Within transition-state theory on optB88-vdW//r²SCAN+rVV10, the reaction [C6H6N]* + HfCl4 → Cl* + [C6H6N]HfCl3 at a full inhibitor layer of aniline (bound by aniline + OH* → C6H6N* + H2O; 4.3 per nm²), less one molecule per cell, on amorphous InGaZnO4 with 6.9 OH per nm² (1.16 nm² cell, gas at 10 Pa) (remark: not checked against measurements; from a constrained structure, not a true saddle; one patch of a glass that a learned potential made; the slab has a lower form; with estimated vibrations) is found to have an activation energy of the reaction from the adsorbed state, from the local Arrhenius slope at 250 °C of 0.99 eV, a log10 of the forward rate constant from the adsorbed state (s⁻¹) at 250 °C of 3.6, a log10 of the rate constant of the reverse reaction in s⁻¹ at 250 °C of 10.6 and a log10 of the reaction probability at 250 °C of -4.6.
Within transition-state theory on rev-vdW-DF2//r²SCAN+rVV10, the reaction N-H* + SiH(NMe2)3 → N-SiH(NMe2)2* + HNMe2 (first ligand exchange) on Si(100)-(2×1) fully terminated by H–Si–Si–NH2 dimers, all oriented the same way along the row (1.18 nm² supercell) (remark: r2SCAN+rVV10 missed its lab check on barriers) is found to have a log10 of the rate constant (s⁻¹) for reaction from the adsorbed state at 100 °C of -2.8, a log10 of the rate constant (s⁻¹) for reaction from the adsorbed state at 200 °C of 0.2, a log10 of the rate constant (s⁻¹) for reaction from the adsorbed state at 300 °C of 2.2 and a log10 of the rate constant (s⁻¹) for reaction from the adsorbed state at 400 °C of 3.6.